{"formula": "trigonal titanium disulfide (TiS2)", "sg": "P-3m1, trigonal", "xc": "LDA", "C13 [GPa]": 19.15, "C33 [GPa]": 78.50, "C44 [GPa]": 27.60, "ν_VRH": 0.203}
{"formula": "GaBP2", "sg": "P3m1", "xc": "PW91", "C13 [GPa]": 39.64, "C33 [GPa]": 293.1, "C44 [GPa]": 62.55}
{"formula": "trigonal MgZnSe2", "sg": "P3m1, trigonal", "xc": "PBEsol+U", "C13 [GPa]": 36.59, "C33 [GPa]": 95.13, "C44 [GPa]": 15.43, "ν_VRH": 0.344, "longitudinal acoustic velocity (polycrystalline average) [km s⁻¹]": 4.346, "speed of sound (shear waves, polycrystal) [km s⁻¹]": 2.121}
{"formula": "trigonal InAl2P3", "sg": "P3m1, trigonal", "xc": "PBEsol", "C13 [GPa]": 43.93, "C33 [GPa]": 151.9, "C44 [GPa]": 35.19, "ν_VRH": 0.283, "calculated Vickers hardness (empirical relation) [GPa]": 6.077, "longitudinal acoustic velocity (polycrystalline average) [km s⁻¹]": 6.355}
{"formula": "trigonal HgMgS2", "sg": "P3m1, trigonal", "xc": "PBEsol", "C13 [GPa]": 42.43, "C33 [GPa]": 88.82, "C44 [GPa]": 13.70}
{"formula": "trigonal Be2AsI", "sg": "P3m1, trigonal", "xc": "r²SCAN+D3(BJ)", "C13 [GPa]": 3.45, "C33 [GPa]": 36.98, "C44 [GPa]": 7.43, "ν_VRH": 0.249}
{"formula": "hexagonal InAlS3", "sg": "P63/mmc, hexagonal", "xc": "LDA", "C13 [GPa]": 50.66, "C33 [GPa]": 173.3, "C44 [GPa]": 46.41, "ν_VRH": 0.328, "longitudinal acoustic velocity (polycrystalline average) [km s⁻¹]": 5.850, "speed of sound (shear waves, polycrystal) [km s⁻¹]": 2.957}
{"formula": "TiAl3-type Pd3In", "case": "started as I4/mmm (form 2)", "xc": "r²SCAN", "C13 [GPa]": 149.5, "C33 [GPa]": 189.5, "C44 [GPa]": 79.23, "ΔE relative to I4/mmm (form 1) [meV atom⁻¹]": 5.730, "ν_VRH": 0.364, "longitudinal acoustic velocity (polycrystalline average) [km s⁻¹]": 4.463}
{"formula": "rhombohedral ZnInPS", "sg": "R3m, rhombohedral", "xc": "PBEsol", "C13 [GPa]": 40.21, "C33 [GPa]": 128.2, "C44 [GPa]": 27.16}
{"formula": "rhombohedral GeSi4C5", "sg": "R3m, rhombohedral", "xc": "GFN1-xTB (tight binding)", "C13 [GPa]": 82.27, "C33 [GPa]": 430.6, "C44 [GPa]": 110.6, "ν_VRH": 0.229, "calculated Vickers hardness (empirical relation) [GPa]": 19.61, "longitudinal acoustic velocity (polycrystalline average) [km s⁻¹]": 10.21}
{"formula": "trigonal InGa2Al3P6", "sg": "P31m, trigonal", "xc": "r²SCAN", "C13 [GPa]": 39.79, "C33 [GPa]": 181.2, "C44 [GPa]": 40.03, "ν_VRH": 0.260, "calculated Vickers hardness (empirical relation) [GPa]": 7.387, "longitudinal acoustic velocity (polycrystalline average) [km s⁻¹]": 6.664}
{"formula": "chalcopyrite magnesium silicon arsenide", "xc": "PBEsol", "C13 [GPa]": 52.94, "C33 [GPa]": 67.60, "C44 [GPa]": 41.13, "ν_VRH": 0.310, "longitudinal acoustic velocity (polycrystalline average) [km s⁻¹]": 5.223, "speed of sound (shear waves, polycrystal) [km s⁻¹]": 2.739}
{"formula": "rhombohedral VMoN2", "sg": "R-3m, rhombohedral", "xc": "PBE", "remark": "doubtful", "C13 [GPa]": 297.3, "C33 [GPa]": 384.3, "C44 [GPa]": 151.5, "ν_VRH": 0.360, "longitudinal acoustic velocity (polycrystalline average) [km s⁻¹]": 7.695, "speed of sound (shear waves, polycrystal) [km s⁻¹]": 3.599}
{"formula": "rhombohedral Al4AsSb3", "sg": "R3m, rhombohedral", "xc": "PBE", "C13 [GPa]": 26.23, "C33 [GPa]": 106.8, "C44 [GPa]": 28.10}
{"formula": "tetragonal Ca4PBiO", "sg": "I4mm, tetragonal", "xc": "PBE", "C13 [GPa]": 22.84, "C33 [GPa]": 87.67, "C44 [GPa]": 30.83}
{"formula": "trigonal HfSi5C6", "sg": "P3m1, trigonal", "xc": "GFN1-xTB (tight binding)", "C13 [GPa]": 80.65, "C33 [GPa]": 358.8, "C44 [GPa]": 4.13}